1. bare Ru(0001), N atom (in C4H10NSi; bonded to 2 C and Si, and to Ru of the surface) of reacted SiH3(NEt2) (split into C4H10NSi (on Ru) and 3 × H (on Ru)), coverage 0.99 per nm²: r2SCAN on r2SCAN+rVV10 geometries (remark: other products may be lower) ground-state q<sub>Bader</sub>(N) -1.41 e, q<sub>Bader</sub>(N) with the core hole (hole charge included) -1.29 e, ΔN<sub>Bader</sub> of the adsorbate (core-hole state minus ground state, overestimates charge transfer) 0.81